Simulation summary

anticotunnite Na₂S was studied in PET-OMat-S (machine-learned potential), where its energy relative to the P63/mmc structure equals -63.92 meV/atom. the Nb-Mo compound NbMo in Pm3̄m was studied in PET-MAD-S 1.6 (machine-learned potential), where its shear modulus (Hill average) equals 60.88 GPa, its Young's modulus (Hill average) equals 161.0 GPa, its elastic constant C11 equals 269.9 GPa, its elastic constant C12 equals 91.36 GPa, its elastic constant C44 equals 46.91 GPa and its Poisson's ratio (Hill average) equals 0.322. the rubidium tin oxide Rb₂Sn₂O₃ in R3̄m (+0.5% biaxial strain in the (0001) plane) was studied in AM05 (remark: doubtful: the differences between the cells may be largely numerical noise or rounding), where its hole mass (harmonic mean over directions) equals 0.253 m_e. As measured, C (diamond, Fd-3m) at ambient pressure has a smallest direct gap of 7.3 eV (298 K). Within GW (G₀W₀@PBE), C in Fd3̄m (at 6 GPa) is found to have a calculated smallest direct gap of 7.397 eV. Measurements on AsGa (F-43m) find a band gap of 1.43 eV (zincblende). Within GW (G₀W₀@PBE), zinc-blende AsGa is found to have a calculated band gap of 0.58 eV. Ba3ZrHf2O9 in P4/mmm (+1% biaxial strain in the (001) plane, other dimensions held) was studied in PBEsol, where its mean electron mass equals 0.52 m_e. the strontium zirconium oxide Sr₂ZrO₄ in I4/mmm (on the lattice of Sr2VO4) was studied in PBEsol, where its mean distance to the nearest neighbour equals 2.071 Å and its mean distance from the Zr site to its 6 nearest neighbours equals 1.963 Å. Hf4Pt7Ge6 in Im-3m was studied in PET-OMat-S (machine-learned potential), where its shear modulus (Hill average) equals 14.74 GPa, its Young's modulus (Hill average) equals 42.89 GPa, its elastic constant C11 equals 177.6 GPa, its elastic constant C12 equals 150.4 GPa, its elastic constant C44 equals 15.56 GPa and its Poisson's ratio (Hill average) equals 0.455. GeO₆SiSn in P1 was studied in r2SCAN, where its longest distance from Ge to its first shell of neighbours equals 1.752 Å. Sn in Pm3̄m was studied in LDA, where its elastic constant C44 equals 6.74 GPa. ordered InP₀.₅As₀.₅ in P3m1 was studied in PBE (remark: without LO-TO splitting), where its top optical phonon equals 307 cm-1. Measurements on SnO2 (rutile, P42/mnm) find a band gap of 3.7 eV (0 K). Within PBE+D3(BJ), the tin oxide SnO₂ in P6₂22 is found to have a calculated band gap of 2.01 eV. the titanium tungsten selenide TiWSe₅ in Pmn2₁ (at 2.5 GPa) was studied in HSE06, where its calculated smallest direct gap equals 1.219 eV. Within HSE06@PBE, ordered InTe₀.₂₅Se₀.₃₇₅S₀.₃₇₅ in Pm is found to have a calculated band gap of 1.06 eV. MoReSe₃Te in P3m1 (at 6 GPa) was studied in rev-vdW-DF2, where its lattice constant a equals 3.307 Å, its lattice constant c equals 12.41 Å, its density equals 9.133 g/cm³, its mean distance to the nearest neighbour equals 2.547 Å, its shortest distance from Se to its first shell of neighbours equals 2.515 Å and its longest distance from Se to its first shell of neighbours equals 2.519 Å. Within r2SCAN, GeHfN₂ in P4/mmm (remark: doubtful: it includes the strain energy of another functional's geometry) is found to have an energy of formation of -0.62 eV/atom. orthorhombic O₃SrZr in Pnma (-1% uniaxial strain along [010]) was studied in PBEsol, where its mean electron mass equals 0.67 m_e. Within HSE06, a two-dimensional (2D) nanosheet of hafnium tin molybdenum sulfide HfSnMoS₆ (remark: doubtful: the step to a band edge, which was taken from another method's bands, may not hold here) is found to have a calculated smallest direct gap of 0.585 eV. Within r2SCAN, tetragonal Ruddlesden-Popper Sr3Hf2O7 in I4/mmm (at 1.5 GPa) is found to have a mean electron mass of 0.51 m_e. the platinum antimonide PtSb in P6₃/mmc (on the lattice of NiSb) was studied in LDA, where its density of states within about 0.2 eV of the Fermi level equals 0.329 states/eV per atom and its mean Fermi velocity equals 8.634 10⁵ m/s. Within r2SCAN, a two-dimensional (2D) nanosheet of HfSSe is found to have an electron affinity of 4.98 eV. Within GW (G₀W₀@PBE), ordered In₀.₅Al₀.₅As₀.₅Sb₀.₅ in Pmm2 is found to have a calculated band gap of 0.62 eV. Within PET-OMAD-S (machine-learned potential), Ga7Sb4As3 in R3m is found to have a volume of 26.0 Å³/atom. BaMnO₂S in P4/mmm was studied in PET-OMat-S (machine-learned potential), where its volume equals 16.9 Å³/atom.